DFT results

Mo₄Ta [R3̄m, No. 166]; PBEsol+DMFT; maximum long-time d-shell magnetic moment in the paramagnetic phase 0.057 Bohr magnetons; largest equal-time local magnetic moment of any d shell 1.753 Bohr magnetons; mass enhancement m*/m 1.075
PbAuNi₂ [Fm3̄m, No. 225]; BEEF-vdW; DOS within ~0.2 eV of EF 0.765 states/eV per atom; Fermi-surface average of vF 4.704 10⁵ m/s; Hill-averaged shear modulus GH 24.13 GPa; Young's modulus E in the Hill approximation 67.21 GPa; elastic stiffness constant C11 117.4 GPa; elastic stiffness constant C12 97.60 GPa
SnGeSi8C2 [Cm]; r²SCAN+SOC (remark: doubtful: it relaxed to a cell whose proportions differ from the given one's by over 8%); formation energy 0.4 eV/atom
V9Ti2Re [Cmmm], +2% biaxial strain in the (010) plane; HSE03; DOS within ~0.4 eV of EF 1.165 states/eV per atom
Ca2AuGa [Fm-3m]; DFT-PBEsol; elastic-constant Debye temperature TD 228.7 K
CdRhNiPb [F-43m]; DFT-PBEsol (remark: without LO-TO splitting); ω_max(Γ) 165 cm^-1
RuIr2 [I4/mmm], on the lattice of RuPt2; MS0; DOS within ~0.2 eV of EF 0.826 states/eV per atom; Fermi-surface average of vF 6.536 10⁵ m/s
AlYSi [I4₁md, No. 109]; M11-L; computed E_gap 0.0 eV
In6Sb3Te2Se [C2/m], on the lattice of Y6Sb3Te2Se; DFT-PBEsol; DOS within ~0.4 eV of EF 0.379 states/eV per atom
NiZrAs [P6₃/mmc, No. 194]; HSE12s (remark: without LO-TO splitting); ω_max(Γ) 335 cm^-1
Pb₄CGe₃ [P4̄m2, No. 115]; PET-OMat-S (machine-learned potential); Hill-averaged shear modulus GH 18.82 GPa; Young's modulus E in the Hill approximation 49.43 GPa; elastic stiffness constant C11 68.26 GPa; elastic stiffness constant C12 29.17 GPa; elastic stiffness constant C13 35.71 GPa; elastic stiffness constant C33 59.56 GPa
Sn₂Cs₂PSb [P3m1, No. 156]; DFT-HSE06; computed direct band gap 0.731 eV
In₂Mg₂O₅ [R3m, No. 160], -1.5% uniaxial strain along [0001]; DFT-r2SCAN (remark: without LO-TO splitting); ω_max(Γ) 680 cm^-1
B5P3AsSb [R3m], +1.8% shear strain between [1-100] and [0001]; PET-OMat-S (machine-learned potential) (remark: without LO-TO splitting); ω_max(Γ) 779 cm^-1
InAlP2 [I-42d], -1.5% biaxial strain in the (001) plane; DFT-r2SCAN; strain energy per atom 3.790 meV atom⁻¹; avg. in-plane stress (+ = tension) -1.795 GPa
MgBaO₂ [P4/nmm, No. 129], at 4 GPa; DFT-HSE06; computed E_gap 4.2 eV
AlIn₂N₃ [P3̄m1, No. 164], +2.4% biaxial strain in the (0001) plane; DFT-HSE06; computed direct band gap 2.074 eV
CaCd2In [Fm-3m]; PET-OMAD-S (machine-learned potential); lowest zone-centre optic mode frequency (negative when imaginary) 90.01 cm^-1
Sc₃CoN [Pm3̄m, No. 221]; DFT-HSE06; elastic stiffness constant C44 75.89 GPa; largest local spin magnetic moment μ_spin 1.989 Bohr magnetons; Poisson's ratio from the Hill-averaged bulk and shear moduli 0.254; longitudinal acoustic velocity (polycrystalline average) 7.014 km/s; transverse elastic wave velocity in the polycrystal 4.028 km/s; elastic-constant Debye temperature TD 519.1 K
AlGa₂NP₂ [I4̄m2, No. 119], -2.4% biaxial strain in the (001) plane; SCAN0; computed direct band gap 2.174 eV
MoW₅ [P4/mmm, No. 123]; PET-MAD-S 1.6 (machine-learned potential); formation energy 0.0 eV/atom
CuSnAs [P63mc]; DFT-HSE06; compression modulus 55 GPa
KHF [C2/m]; DFT-HSE06 (remark: doubtful: it includes the strain energy of another functional's geometry); formation energy -1.8 eV/atom
In₃Ta [I4/mmm, No. 139]; DFT-r2SCAN; mean atomic volume 21 Å³ per atom